DFT results

Calculations on CsCuAu4 in Cmmm with r2SCAN yield a net magnetic moment of 0.00 μB per atom.

With r2SCAN, we obtain for UCo₃B₂ in P6/mmm, no. 191 a net magnetic moment of 0.27 μB per atom.

With r2SCAN, we obtain for SrTeI₆ in R3̄, no. 148 a net magnetic moment of 0.00 μB per atom.

Calculations on Ni₃PbSn in Pnma, no. 62 with r2SCAN yield a net magnetic moment of 0.00 μB per atom.

With r2SCAN+U+rVV10, we obtain for NiReSbO₇ in P3̄, no. 147 a net magnetic moment of 0.00 μB per atom.

Calculations on MnN in P4/mmm, no. 123 with r2SCAN yield a net magnetic moment of 0.07 μB per atom.

Calculations on BaLa₂Ga₂Si₃ in R3̄m, no. 166 with r2SCAN+rVV10 yield a net magnetic moment of 0.00 μB per atom.

Calculations on Na₄CuSc₂In₃ZrS₁₂ in C2/m, no. 12 with r2SCAN+rVV10 yield a net magnetic moment of 0.00 μB per atom.

Calculations on Ti15SiO32 in P1 with r2SCAN+U yield a net magnetic moment of 0.00 μB per atom.

Calculations on ScGa₃O₆ in R3̄, no. 148 with r2SCAN yield a net magnetic moment of 0.00 μB per atom.

With r2SCAN, we obtain for Ba₃MgAu₄ in Cmcm, no. 63 a net magnetic moment of 0.00 μB per atom.

With r2SCAN+U, we obtain for CoVO3 in P-1 a net magnetic moment of 0.00 μB per atom.

With r2SCAN+rVV10, we obtain for PbZnF₆ in R3̄, no. 148 a net magnetic moment of 0.00 μB per atom.

With r2SCAN+rVV10, we obtain for Th₅Ni₂Sb₄Te₄ in I4̄, no. 82 a net magnetic moment of 0.00 μB per atom.

Calculations on Hf₁₂ZrN₇ in R3̄, no. 148 with r2SCAN yield a net magnetic moment of 0.00 μB per atom.

With r2SCAN, we obtain for MgCdZnAs₂ in P4₂/nmc, no. 137 a net magnetic moment of 0.00 μB per atom.

With r2SCAN, we obtain for Ti₅Sn₂N₄ in P6̄m2, no. 187 a net magnetic moment of 0.00 μB per atom.

With r2SCAN, we obtain for Sc₃TaC₄ in Pm3̄m, no. 221 a net magnetic moment of 0.00 μB per atom.

Calculations on LiSm₂SbO₆ in P2₁/c, no. 14 with r2SCAN (remark: 4f moments left out) yield a net magnetic moment of 0.00 μB per atom.

With HSE06, we obtain for Ba₈S₇ in Fm3̄m, no. 225 a net magnetic moment of 0.00 μB per atom.

With r2SCAN, we obtain for Ti8Co15Si8 in F-43m a net magnetic moment of 0.42 μB per atom.

With PBEsol, we obtain for NbCoSi in Pnma, no. 62 a net magnetic moment of 0.00 μB per atom.

With HSE06, we obtain for Ba₅Ta₄O₁₅ in C2/m, no. 12 a net magnetic moment of 0.00 μB per atom.

With r2SCAN, we obtain for Ba₂La₆Ni₈Sn₁₅Sb in Pmm2, no. 25 a net magnetic moment of 0.00 μB per atom.